Calculated properties

r²SCAN run on bromapatite (Ca5P3O12Br) finished: effective mass of holes in the c direction = 0.27 m_e
r²SCAN run on Pd-Pt-Bi compound Pd8PtBi2 (#71) finished: atomic volume = 17.3 Å^3/atom
r²SCAN run on CaIrSb2 (calcium iridium antimonide) (#129) finished: elastic stiffness constant C11 = 133 GPa, elastic stiffness constant C12 = 58.5 GPa, elastic stiffness constant C13 = 37.4 GPa, elastic stiffness constant C33 = 79.5 GPa, elastic stiffness constant C44 = 28.2 GPa, elastic stiffness constant C66 = 65.5 GPa
r²SCAN run on Fr6Be8O11 (francium beryllium oxide) (#2) finished: 2p orbital population per O atom (occupied states) = 5.1, normalized first moment of the occupied O 2p projected density of states about the VBM = -2.00 eV
r²SCAN run on double perovskite WMgGdNaO6 finished: bulk modulus divided by modulus of rigidity = 1.83, speed of sound (longitudinal) = 5.88 km s⁻¹, transverse acoustic velocity = 3.30 km s⁻¹, mean acoustic wave velocity = 3.67 km s⁻¹, θD = 484 K, κL,min = 1.4 W/m-K
r2SCAN+rVV10 run on RbAc2AgS4 (rubidium actinium silver sulfide) (#63) finished: 4p orbital population per Rb atom (occupied states) = 6.0, normalized first moment of the occupied Rb 4p projected density of states about the VBM = -10.08 eV, 4d orbital population per Ag atom (occupied states) = 9.8, normalized first moment of the occupied Ag 4d projected density of states about the VBM = -3.19 eV, 6d orbital population per Ac atom (occupied states) = 1.8, 5f orbital population per Ac atom (occupied states) = 0.5
r²SCAN run on CoGeON (P4/mmm) finished: maximum sphere-projected spin moment = 2.29 μB
r²SCAN run on Sc3Fe2B2N3 (#139) finished: atomic volume = 10.4 Å^3/atom